Simulation summary

GGA-PBEsol run on hexagonal Hf2Fe3Sn intermetallic (space group #194) finished: lattice parameter a = 5.055 angstrom, c = 8.229 angstrom, density ρ = 11.73 g/cm³, average nearest-neighbor distance ⟨d_NN⟩ = 2.577 angstrom, shortest nearest-neighbor distance = 2.334 angstrom
r2SCAN+rVV10 run on orthorhombic tin telluride (SnTe) (space group #69) finished: lattice parameter a = 6.328 angstrom, cell length b = 6.324 angstrom, c = 13.03 angstrom, density ρ = 6.278 g/cm³, average nearest-neighbor distance ⟨d_NN⟩ = 2.945 angstrom, Sn–neighbour distance averaged over the 6 closest atoms = 3.172 angstrom [measured: SnTe (Fm-3m): density 6.445 g/cm³ (single crystal, 300 K)]
GGA-PBEsol run on (311) cubic Te surface (space group #221), 9.5 Å thick finished: computed E_gap = 0.0 eV [measured: bulk Te (P3121): band gap 0.33 eV (298 K)]
rVV10 run on monoclinic palladium tin selenide (PdSnSe3) (space group #12), gallium-on-palladium substitution (Ga_Pd), 1 of 6 replaced (remark: doubtful) finished: net μ_spin per cell = 0.208 μ_B, maximum local spin moment = 0.035 μ_B
r²SCAN run on LaNiO6I (space group P312) finished: atomic volume = 13 Å3/atom
r2SCAN+rVV10 run on monoclinic P2WO8 (space group #12), silicon-on-phosphorus substitution (Si_P) (site 2 of 2), 1 of 8 replaced finished: lattice parameter a = 15.26 angstrom, cell length b = 5.163 angstrom, c = 6.973 angstrom, mean distance between the dopant and its 4 nearest neighbours = 1.614 angstrom, ΔV_atom/V_atom = 0.669 %
r²SCAN run on rhombohedral indium tin bromide (InSnBr3) (space group #148) finished: direction-averaged hole mass m_h (harmonic mean) = 0.580 m_0
r²SCAN run on orthorhombic MnFe2Co3 intermetallic (space group #65), (010) surface, 4.0 Å thick finished: workfunction = 4.8 eV
GGA-PBEsol run on Ni8In2P (space group P4/mmm), As substituting for P, 1 in 4 finished: ΔE_sub = 1.2 eV
GGA-PBEsol run on tetragonal WO3 (space group P4/ncc), Lu substituting for W, 1 in 8 finished: net μ_spin per cell = 3 μ_B, maximum local spin moment = 0.713 μ_B
sX-LDA run on MnNb2S6, neutral S vacancy (site 1 of 3) in a sheet, 27-atom cell (remark: not the ground state) finished: net μ_spin per cell = 11.58 μ_B, maximum local spin moment = 4.480 μ_B
r2SCAN+SOC run on Ba2Ga3Sn5 (space group P-4m2) finished: electronic density of states near the Fermi level (within about 0.4 eV) = 0.388 states/eV per atom
r²SCAN run on orthorhombic Ba2SiO4 (space group #62), magnesium-on-barium substitution (Mg_Ba) (20-fold site), 1 of 8 replaced finished: ΔE_sub = 2.4 eV
r²SCAN run on Nb2RhCo2 (space group P4/mbm) finished: formation energy from the elements = -0.2 eV per atom
LDA run on tetragonal Cd7S5Se2 (space group #119), antimony-on-selenium substitution (Sb_Se), 1 of 4 replaced finished: computed ε(lowest unoccupied) − ε(highest occupied) = 0.000 eV
N12 run on orthorhombic Cu2CdGeS2Te2 (space group #42), oxygen-on-sulfur substitution (O_S), 1 of 8 replaced (remark: doubtful: it includes the strain energy of another functional's geometry) finished: ΔE_sub = -0.7 eV
v2-sregTM run on tetragonal CoPt4Pd intermetallic (space group #123), (110) surface, 7.7 Å thick finished: workfunction = 5.4 eV
GGA-PBEsol run on V3W3Mo2 (space group Immm) (remark: without LO-TO splitting) finished: highest-frequency Γ mode without LO–TO splitting = 302 cm-1
r2SCAN+D3(BJ) run on O1-NiO2 (space group #164), gold-on-nickel substitution (Au_Ni), 1 of 9 replaced finished: computed maximum bandgap in the neighbourhood of the Fermi energy = 1.214 eV, computed ε(lowest unoccupied) − ε(highest occupied) = 0.000 eV
r²SCAN run on tetragonal Nb5WMn4 intermetallic (space group #123), (101) surface, 6.0 Å thick (remark: doubtful: the cells may be in different spin or electronic states, so their differences needn't come from the stated change) finished: surface energy γ = 3.3 J m-2
r²SCAN run on L12 ZrAl3 (space group Pm-3m), Nb substituting for Zr, 1 in 8 finished: lattice parameter a = 4.069 angstrom, mean distance between the dopant and its 12 nearest neighbours = 2.853 angstrom, ΔV_atom/V_atom = -1.051 %
HSE run on orthorhombic RbICl (space group #63) finished: ⟨d_NN⟩ for I = 2.981 angstrom
WC run on orthorhombic tantalum silicide (Ta5Si3) (space group #69), silver-on-tantalum substitution (Ag_Ta) (11-fold site), 1 of 20 replaced finished: electronic density of states near the Fermi level (within about 0.4 eV) = 0.349 states/eV per atom
HSE run on tetragonal Sr2PtNSb (space group #123), neutral antimony monovacancy (V_Sb), calculated in a cell of 30 atoms finished: electronic density of states near the Fermi level (within about 0.4 eV) = 0.207 states/eV per atom